trigonal Ba₃CaHf₂S₈ (P3̄m1, No. 164) | DFT (r2SCAN) | hole mass (harmonic mean over directions) 0.912 m_e
monoclinic Sr₃WO₆ (C2/m, No. 12) | DFT-PBEsol | hole mass (harmonic mean over directions) 2.492 m_e | median energy of the optical transitions 7.573 eV
tetragonal Cd₅S₄Te (I4̄, No. 82) | DFT-PBEsol | hole mass (harmonic mean over directions) 0.240 m_e
monoclinic SrCa₄MgSe₆ (C2/m, No. 12) | DFT-PBEsol | hole mass (harmonic mean over directions) 0.378 m_e | median energy of the optical transitions 5.455 eV
C2Cl4N3P (Cmcm), at 2 GPa | rVV10 | hole mass (harmonic mean over directions) 1.481 m_e
cubic AgTaO₃, keeping the KTaO₃ lattice | DFT (LDA) | hole mass (harmonic mean over directions) 1.617 m_e | shear modulus (Hill average) 88.95 GPa | Young's modulus (Hill average) 234.0 GPa | elastic constant C11 438.1 GPa | elastic constant C12 98.23 GPa
cubic MgBe₃Se₄ (P4̄3m, No. 215), (001)-plane biaxial strain: -3% | TASK | hole mass (harmonic mean over directions) 0.495 m_e
trigonal Sn₄TeS₇ (P3m1, No. 156), (0001)-plane biaxial strain: +3% | DFT (LDA) | hole mass (harmonic mean over directions) 0.478 m_e | energy relative to the unstrained cell 15.59 meV/atom | mean in-plane stress, positive in tension 3.474 GPa
monoclinic Ge₆H₂₂N₂O₆P₂ (P2₁/c, No. 14) | r2SCAN+rVV10 (remark: doubtful) | hole mass (harmonic mean over directions) 3.653 m_e
monoclinic HfS₃ (P2₁/m, No. 11), +3% strain along the [100] axis, no transverse cell relaxation | GLLB-SC | hole mass (harmonic mean over directions) 0.872 m_e
triclinic GeH₃F₂NOS (P1̄, No. 2), at a pressure of 0.5 GPa | HSE06+D3 (remark: doubtful) | hole mass (harmonic mean over directions) 3.925 m_e
orthorhombic NaAs₃O₄Br₂ (Amm2, No. 38) | mTASK | hole mass (harmonic mean over directions) 0.992 m_e